Decohesion between adjacent (111) planes in cubic GaP (gallium phosphide) (F-43m) (complementary Ga- and P-terminated surfaces, initial interplanar distance 2.36 Å at the cleavage plane) was studied in DFT-r2SCAN (remark: not checked against measurements; may depend on the slab's thickness), where its work of cleavage into two relaxed (1×1) surfaces equals 3.23 J/m2, its rigid decohesion energy (sum over both surfaces, no relaxation) equals 3.30 J/m2 and its rigid W_sep per broken bond equals 2.65 eV.

Decohesion between adjacent (111) planes in cubic AlP (aluminum phosphide) (F-43m) (cut with steps, periodic cell with sides 7.74 and 7.74 Å and included angle 60°) was studied in DFT-r2SCAN (remark: not checked against measurements; may depend on the slab's thickness), where its ideal work of separation to form two relaxed surfaces in the most favorable configuration found with r2SCAN equals 2.43 J/m2.

Within DFT-PBEsol, (100) cleavage through a layer of substitutional As on Fe sites in cubic Fe (Im-3m) (arsenic sheet concentration 3.22/nm², equivalent to 1 in every 4 primitive planar cells, neutral supercell, split at an interlayer distance of 1.39 Å) (remark: not checked against measurements) is found to have an ideal work of separation to form two relaxed surfaces of 5.28 J/m2.

(0001) cleavage through a layer of substitutional Sn on Ru sites in hexagonal Ru (P6_3/mmc) (tin sheet concentration 3.95/nm², equivalent to 1 in every 4 primitive planar cells, neutral supercell, split at an interlayer distance of 2.13 Å) was studied in DFT-r2SCAN (remark: not checked against measurements; r2SCAN probably overstates the clean faces' magnetism), where its ideal work of separation to form two relaxed surfaces equals 4.29 J/m2.

Decohesion between adjacent (100) planes in tetragonal Ti-Al compound TiAl3 (I4/mmm) (D0₂₂ structure, cleaved between planes 1.91 Å apart, both faces terminated by Ti and Al) was studied in RPBE on rescaled r²SCAN geometries (remark: not checked against measurements; may be of another magnetic state), where its work of cleavage into two relaxed (1×1) surfaces equals 3.38 J/m2, its rigid decohesion energy (sum over both surfaces, no relaxation) equals 3.39 J/m2 and its peak cohesive stress in unrelaxed cleavage, approximated by the stress at r2SCAN's peak-stress opening equals 22.0 GPa.

(100) cleavage through a layer of substitutional Ge on Mo sites in cubic Mo (Im-3m) (germanium sheet concentration 2.52/nm², equivalent to 1 in every 4 primitive planar cells, neutral supercell, split at an interlayer distance of 1.58 Å) was studied in r²SCAN+rVV10 on r²SCAN geometries (remark: not checked against measurements; r2SCAN probably overstates the clean faces' magnetism), where its ideal work of separation to form two relaxed surfaces equals 6.67 J/m2.

Decohesion between adjacent (100) planes in orthorhombic HfO2 (hafnium oxide) (Pca2_1) (polar orthorhombic structure, axes b < c < a, cut between atomic planes 0.17 Å apart, with O outermost on both sides, reconstructed in a cell of 7.13 × 7.13 Å) was studied in DFT-r2SCAN (remark: not checked against measurements; may depend on the slab's thickness; not fully relaxed), where its ideal work of separation to form two relaxed surfaces in the most favorable configuration found with r2SCAN equals 3.38 J/m2.

Within DFT-r2SCAN, decohesion between adjacent (100) planes in cubic Fe-Al compound FeAl (Pm-3m) (cut between planes 1.42 Å apart, Fe-terminated on one side and Al-terminated on the other, reconstructed in a 5.68 × 5.68 Å cell) (remark: not checked against measurements; a lower, probably false magnetic state was set aside) is found to have an ideal work of separation to form two relaxed surfaces in the most favorable configuration found with r2SCAN of 5.60 J/m2.